First-principles data

Calculations on orthorhombic YCu3Ga2 (space group Cmmm, orthorhombic) with BEEF-vdW yield a density of states within about 0.4 eV of the Fermi level of 0.376 states/eV per atom.

Calculations on Au_Mg in tetragonal SrMg2InGe (space group I4mm, tetragonal) (1 out of 10) with DFT-PBEsol yield a density of states within about 0.4 eV of the Fermi level of 0.268 states/eV per atom.

Calculations on a neutral Pt vacancy (site 3 of 4) in Pt9Pd2Zn (space group P4/mmm) (48-atom cell) with r²SCAN+SOC yield a density of states within about 0.4 eV of the Fermi level of 1.093 states/eV per atom.

With r²SCAN+rVV10+SOC, we obtain for monoclinic NiAuTe4 (space group P2/m, monoclinic) a density of states within about 0.4 eV of the Fermi level of 0.516 states/eV per atom.

With DFT-PBEsol, we obtain for Ag_Pt (next to 11 Fe and 1 Mn) in monoclinic MnFe8Pt3 (space group P2/m, monoclinic) (1 out of 6) (remark: not the ground state) a density of states within about 0.4 eV of the Fermi level of 1.237 states/eV per atom, a spin polarisation near the Fermi level of -23.59 %, a net spin moment of the cell of 49.21 μB and a largest spin moment on one atom of 3.105 μB.

Calculations on Li_Cu in trigonal CoNiCuAl2 (space group P3m1, trigonal) (1 out of 6) with DFT (r2SCAN) yield a density of states within about 0.4 eV of the Fermi level of 0.569 states/eV per atom.

With DFT-PBEsol, we obtain for Ge_Bi in rhombohedral La3BiO (space group R-3m, rhombohedral) (1 out of 7) a density of states within about 0.4 eV of the Fermi level of 1.006 states/eV per atom.

Calculations on MoAl12 (space group Im-3) with DFT (r2SCAN) (remark: doubtful) yield a density of states within about 0.4 eV of the Fermi level of 0.298 states/eV per atom.

Calculations on CoPt3Se6 (space group R-3) with DFT-PBEsol yield a density of states within about 0.4 eV of the Fermi level of 0.488 states/eV per atom, a shear modulus (Hill average) of 24.99 GPa, a Young's modulus (Hill average) of 66.03 GPa, an elastic constant C11 of 144.4 GPa, an elastic constant C12 of 67.04 GPa and an elastic constant C13 of 44.75 GPa.

With DFT-PBEsol, we obtain for Sn_Bi (site 2 of 2) in rhombohedral Sr3BiO6 (space group R-3, rhombohedral) (1 out of 4) a density of states within about 0.4 eV of the Fermi level of 0.970 states/eV per atom.

With hybrid DFT (HSE06), we obtain for neutral Ga_Rh in rhombohedral Sc4RhZnGa2 (space group R-3m, rhombohedral) (periodic cell with 32 atoms) a density of states within about 0.4 eV of the Fermi level of 0.365 states/eV per atom.

With DFT (r2SCAN), we obtain for MnFe2Ni5 (space group C2/m) a density of states within about 0.4 eV of the Fermi level of 0.572 states/eV per atom, a spin polarisation near the Fermi level of -47.47 % and a largest spin moment on one atom of 3.664 μB.

Calculations on tetragonal Mn2IrNi3Ga2 (space group P-4m2, tetragonal) with optPBE-vdW yield a density of states within about 0.4 eV of the Fermi level of 0.616 states/eV per atom, a spin polarisation near the Fermi level of 16.03 % and a largest spin moment on one atom of 3.201 μB.

With DFT (r2SCAN), we obtain for trigonal Sr2Ag3In6 (space group P31m, trigonal) a density of states within about 0.4 eV of the Fermi level of 0.396 states/eV per atom.

Calculations on Mn_Sc in orthorhombic UScS3 (space group Cmcm, orthorhombic) (1 out of 6) with DFT (r2SCAN) yield a density of states within about 0.4 eV of the Fermi level of 0.559 states/eV per atom, a spin polarisation near the Fermi level of 90.06 %, a net spin moment of the cell of 21.7 μB and a largest spin moment on one atom of 4.247 μB.

Calculations on Mg14InGa (space group P4/mmm) with HISS (remark: doubtful) yield a density of states within about 0.4 eV of the Fermi level of 0.313 states/eV per atom.

Calculations on neutral Pd_Zn (next to 2 Pd and 10 Zn) in cubic PdZn7 (space group Fm-3m, cubic) (periodic cell with 32 atoms) with HSEsol yield a density of states within about 0.4 eV of the Fermi level of 0.193 states/eV per atom.

Calculations on a neutral Se interstitial in ZrTi4Se10 (space group P-3m1) (45-atom cell) with rMS-RPBEl yield a density of states within about 0.4 eV of the Fermi level of 0.286 states/eV per atom.

With DFT (r2SCAN), we obtain for monoclinic Ag2In6Sn (space group Cm, monoclinic) a density of states within about 0.4 eV of the Fermi level of 0.395 states/eV per atom.

With DFT (r2SCAN), we obtain for Ge_C (site 3 of 5) in rhombohedral W2TiSi2C5 (space group R3m, rhombohedral) (1 out of 20) a density of states within about 0.4 eV of the Fermi level of 0.367 states/eV per atom.

Calculations on neutral Se_As in monoclinic Sc6As2Te3Se (space group C2/m, monoclinic) (periodic cell with 36 atoms) with DFT (LDA) yield a density of states within about 0.4 eV of the Fermi level of 0.543 states/eV per atom.

With DFT (r2SCAN), we obtain for AuGa (space group Pnma) a density of states within about 0.4 eV of the Fermi level of 0.241 states/eV per atom.

With DFT (r2SCAN), we obtain for monoclinic LaScPd10Ge4 (space group C2/m, monoclinic) a density of states within about 0.4 eV of the Fermi level of 0.444 states/eV per atom and an energy of mixing from ScPd5Ge2 and LaPd5Ge2 in the Immm structure of 3.102 meV/atom.

Calculations on neutral v_V in rhombohedral Nb2VWC3 (space group R3m, rhombohedral) (periodic cell with 28 atoms) with hybrid DFT (HSE06) yield a density of states within about 0.4 eV of the Fermi level of 0.330 states/eV per atom.

Calculations on tetragonal MnFe2Ni2 (space group P4/mmm, tetragonal) with DFT-PBEsol (remark: doubtful: it relaxed to a cell whose proportions differ from the given one's by over 8%) yield a density of states within about 0.4 eV of the Fermi level of 1.111 states/eV per atom, a spin polarisation near the Fermi level of 3.72 % and a largest spin moment on one atom of 2.505 μB.

Calculations on Nb_Ta (next to 4 Ge and 1 Si) in tetragonal Ta2V2GeSi (space group P4mm, tetragonal) (1 out of 8) with TPSS yield a density of states within about 0.4 eV of the Fermi level of 0.555 states/eV per atom.

Calculations on Zr_Hf (13-fold site) in tetragonal Hf3Cu (space group P4/mmm, tetragonal) (1 out of 24) with hybrid DFT (HSE06) yield a density of states within about 0.4 eV of the Fermi level of 0.676 states/eV per atom.

With sX-LDA, we obtain for tetragonal Mg7Au2In (space group I4/mmm, tetragonal) a density of states within about 0.4 eV of the Fermi level of 0.340 states/eV per atom.

With HSEsol, we obtain for Ti17Sn (space group P6/mmm) (close pair) a density of states within about 0.4 eV of the Fermi level of 0.646 states/eV per atom.

With DFT (r2SCAN), we obtain for Zr3PdNiCuAl3 (space group P-6) a density of states within about 0.4 eV of the Fermi level of 0.584 states/eV per atom.

With vdW-DF-C09, we obtain for Cd substituting for In in MgTiPdIn (space group P4mm) (1 in 8) a density of states within about 0.4 eV of the Fermi level of 0.795 states/eV per atom.

Calculations on a neutral Ba vacancy in Ba4Ga (space group I4/m) (25-atom cell) with DFT-PBEsol yield a density of states within about 0.4 eV of the Fermi level of 1.108 states/eV per atom.